An In atom (with a share of the trapped electrons; neighbours O at 2.09, 2.13 and 2.20 Å; nearest metal In at 2.93 Å; 4.35 Å from the defect) at an O vacancy holding one H (charge -1; as H on metal; the missing O was bonded to 2 In and 1 Ga; nearest metals Ga at 1.9 Å, In at 2.3 Å, In at 2.3 Å, In at 3.3 Å and In at 3.5 Å) in amorphous multicomponent oxide with In, Ga and Zn cations in a mole ratio of 3:2:1 was studied in r²SCAN (remark: a learned potential made the glass; it may ionize in a larger cell; metals trap two of the electrons, and in HSE06 such forms are almost never as stable as charge +1), where its increase in s-electron count within the atomic sphere relative to the same atom without the defect equals 0.19.

Within r²SCAN, a Zn atom (with a share of the trapped electrons; neighbours O at 1.91, 2.01 and 2.07 Å; nearest metal In at 2.54 Å; 3.07 Å from the defect) at interstitial H (charge -1; as a hydroxyl; nearest metals Zn at 2.3 Å, Zn at 2.4 Å, Zn at 2.5 Å, Zn at 2.6 Å and In at 2.8 Å) in amorphous multicomponent oxide with In, Ga and Zn cations in a mole ratio of 2:1:3 (remark: a learned potential made the glass; metals trap two of the electrons, and in HSE06 such forms are almost never as stable as charge +1; includes a lasting rearrangement of the glass) is found to have an increase in s-electron count within the atomic sphere relative to the same atom without the defect of 0.07.

Within r²SCAN, an In atom (with a share of the trapped electrons; neighbours O at 2.12, 2.15, 2.18 and 2.22 Å; nearest metal In at 2.78 Å; 1.96 Å from the defect) at an O vacancy (charge 0; the missing O was bonded to 3 In; nearest metals In at 1.9 Å, In at 2.0 Å, In at 2.5 Å, Zn at 3.0 Å and Zn at 3.1 Å) in indium zinc oxide (amorphous, 2 In per 1 Zn) (remark: a learned potential made the glass) is found to have an increase in s-electron count within the atomic sphere relative to the same atom without the defect of 0.10.

A Ga atom (with a share of the trapped electrons; neighbours O at 1.91, 1.93 and 1.94 Å; nearest metal Ga at 2.52 Å; 1.52 Å from the defect) at an O vacancy (charge 0; the missing O was bonded to 2 Ga and 1 Zn; nearest metals Ga at 1.5 Å, Ga at 1.6 Å, Zn at 2.7 Å, Ga at 3.0 Å and Ga at 3.5 Å) in amorphous multicomponent oxide with In, Ga and Zn cations in a mole ratio of 1:4:1 was studied in r²SCAN (remark: a learned potential made the glass), where its increase in s-electron count within the atomic sphere relative to the same atom without the defect equals 0.12.

Within r²SCAN, a Ga atom (with a share of the trapped electrons; neighbours O at 1.85, 1.88 and 1.88 Å; nearest metal In at 2.54 Å; 2.83 Å from the defect) at an O vacancy holding one H (charge -1; as H on metal; the missing O was bonded to 3 In and 1 Ga; nearest metals Ga at 1.8 Å, In at 2.2 Å, In at 2.4 Å, In at 2.7 Å and Ga at 2.8 Å) in indium gallium oxide (amorphous, 1 In per 2 Ga) (remark: a learned potential made the glass; metals trap two of the electrons, and in HSE06 such forms are almost never as stable as charge +1; includes a lasting rearrangement of the glass) is found to have an increase in s-electron count within the atomic sphere relative to the same atom without the defect of 0.11.

A Ga atom (with a share of the trapped electrons; neighbours O at 1.90, 1.93 and 2.04 Å; nearest metal Zn at 2.60 Å; 1.69 Å from the defect) at an O vacancy (charge 0; the missing O was bonded to 1 In, 1 Ga and 1 Zn; nearest metals Ga at 1.7 Å, Zn at 1.9 Å, In at 2.4 Å, Zn at 3.0 Å and Zn at 3.5 Å) in amorphous In-Ga-Zn oxide (In:Ga:Zn = 4:2:3) was studied in r²SCAN (remark: a learned potential made the glass), where its increase in s-electron count within the atomic sphere relative to the same atom without the defect equals 0.16.

Within r²SCAN, an In atom (with a share of the trapped electrons; neighbours O at 2.12, 2.22, 2.30 and 2.40 Å; nearest metal Ga at 2.75 Å; 1.8 Å from the defect) at an O vacancy (charge 0; the missing O was bonded to 1 In, 1 Ga and 1 Zn; nearest metals In at 1.8 Å, Ga at 2.0 Å, Zn at 2.2 Å, In at 3.3 Å and In at 3.5 Å) in amorphous multicomponent oxide with In, Ga and Zn cations in a mole ratio of 2:3:1 (remark: a learned potential made the glass; includes a lasting rearrangement of the glass) is found to have an increase in s-electron count within the atomic sphere relative to the same atom without the defect of 0.11.

Within r²SCAN, an In atom (with a share of the trapped electrons; neighbours O at 2.16, 2.24, 2.26, 2.48 and 2.49 Å; nearest metal Ga at 2.72 Å; 2.92 Å from the defect) at interstitial H (charge -1; as a hydroxyl; nearest metals Ga at 2.3 Å, Ga at 2.4 Å, In at 2.5 Å, Ga at 2.6 Å and In at 2.9 Å) in amorphous multicomponent oxide with In, Ga and Zn cations in a mole ratio of 1:2:1 (remark: a learned potential made the glass; metals trap two of the electrons, and in HSE06 such forms are almost never as stable as charge +1; includes a lasting rearrangement of the glass) is found to have an increase in s-electron count within the atomic sphere relative to the same atom without the defect of 0.10.

An In atom (with a share of the trapped electrons; neighbours O at 2.15, 2.18, 2.20 and 2.47 Å; nearest metal Ga at 2.70 Å; 2.86 Å from the defect) at interstitial H (charge -1; as a hydroxyl; nearest metals Ga at 2.3 Å, Ga at 2.5 Å, In at 2.6 Å, Ga at 2.6 Å and In at 2.9 Å) in indium gallium oxide (amorphous, 1 In per 1 Ga) was studied in r²SCAN (remark: a learned potential made the glass; metals trap two of the electrons, and in HSE06 such forms are almost never as stable as charge +1; includes a lasting rearrangement of the glass), where its increase in s-electron count within the atomic sphere relative to the same atom without the defect equals 0.12.

Within r²SCAN, a Ga atom (with a share of the trapped electrons; neighbours O at 1.89, 1.89 and 1.94 Å; nearest metal Ga at 2.43 Å; 1.22 Å from the defect) at an O vacancy holding one H (charge -1; as H on metal; the missing O was bonded to 3 Ga; nearest metals Ga at 1.2 Å, Ga at 1.8 Å, Ga at 2.8 Å, Ga at 2.9 Å and Zn at 3.5 Å) in gallium zinc oxide (amorphous, 2 Ga per 1 Zn) (remark: a learned potential made the glass; metals trap two of the electrons) is found to have an increase in s-electron count within the atomic sphere relative to the same atom without the defect of 0.06.

Within r²SCAN, an In atom (with a share of the trapped electrons; neighbours O at 2.06, 2.21, 2.41 and 2.42 Å; nearest metal In at 2.85 Å; 2.13 Å from the defect) at an O vacancy with one H 2.1 Å away (charge -1; as H on metal; the missing O was bonded to 2 In, 1 Ga and 1 Zn; the metals nearest to the vacant site are In at 1.3 Å, In at 2.1 Å, Ga at 2.3 Å, Zn at 2.7 Å and Ga at 3.4 Å) in InGaZnO₄ (amorphous, quench rate = 3 K/ps) (remark: a learned potential made the glass; metals trap two of the electrons, and in HSE06 such forms are almost never as stable as charge +1) is found to have an increase in s-electron count within the atomic sphere relative to the same atom without the defect of 0.22.

A Ga atom (with a share of the trapped electrons; neighbours O at 1.85, 1.90 and 1.92 Å; nearest metal Ga at 2.45 Å; 1.62 Å from the defect) at an O vacancy with one H 2.1 Å away (charge -1; as H on metal; the missing O was bonded to 3 Ga; the metals nearest to the vacant site are Ga at 1.5 Å, Ga at 1.6 Å, Ga at 2.1 Å, Ga at 3.2 Å and Zn at 3.3 Å) in gallium zinc oxide (amorphous, 5 Ga per 1 Zn) was studied in r²SCAN (remark: a learned potential made the glass; metals trap two of the electrons), where its increase in s-electron count within the atomic sphere relative to the same atom without the defect equals 0.10.

Within r²SCAN, a Ga atom (with a share of the trapped electrons; neighbours O at 1.84, 1.91 and 1.97 Å; nearest metal Ga at 2.43 Å; 1.39 Å from the defect) at an O vacancy with one H 2.9 Å away (charge -1; as H on metal; the missing O was bonded to 4 Ga; the metals nearest to the vacant site are Ga at 1.4 Å, Ga at 1.5 Å, Ga at 2.4 Å, Ga at 3.5 Å and Ga at 3.8 Å) in amorphous In-Ga oxide (In:Ga = 1:5) (remark: a learned potential made the glass; metals trap two of the electrons, and in HSE06 such forms are almost never as stable as charge +1) is found to have an increase in s-electron count within the atomic sphere relative to the same atom without the defect of 0.08.

Within r²SCAN, a Zn atom (with a share of the trapped electrons; neighbours O at 1.91, 2.00 and 2.09 Å; nearest metal In at 2.51 Å; 3.61 Å from the defect) at interstitial H (charge -1; as a hydroxyl; nearest metals Zn at 2.5 Å, In at 2.6 Å, In at 2.8 Å, Zn at 2.8 Å and In at 3.5 Å) in indium zinc oxide (amorphous, 1 In per 1 Zn) (remark: a learned potential made the glass; it may ionize in a larger cell; metals trap two of the electrons, and in HSE06 such forms are almost never as stable as charge +1; includes a lasting rearrangement of the glass) is found to have an increase in s-electron count within the atomic sphere relative to the same atom without the defect of 0.06.

Within r²SCAN, a Ga atom (with a share of the trapped electrons; neighbours O at 1.88, 1.91 and 1.94 Å; nearest metal Ga at 2.50 Å; 1.63 Å from the defect) at an O vacancy (charge 0; the missing O was bonded to 3 Ga; nearest metals Ga at 1.5 Å, Ga at 1.6 Å, Ga at 2.1 Å, Ga at 3.2 Å and Ga at 3.4 Å) in non-crystalline Ga₂O₃ (remark: a learned potential made the glass) is found to have an increase in s-electron count within the atomic sphere relative to the same atom without the defect of 0.07.

A Zn atom (with a share of the trapped electrons; neighbours O at 1.98, 2.06 and 2.09 Å; nearest metal Zn at 2.60 Å; 1.67 Å from the defect) at an O vacancy (charge 0; the missing O was bonded to 1 In and 3 Zn; nearest metals Zn at 1.7 Å, Zn at 1.7 Å, Zn at 1.7 Å, In at 2.5 Å and In at 3.4 Å) in indium zinc oxide (amorphous, 1 In per 5 Zn) was studied in r²SCAN (remark: a learned potential made the glass), where its increase in s-electron count within the atomic sphere relative to the same atom without the defect equals 0.08.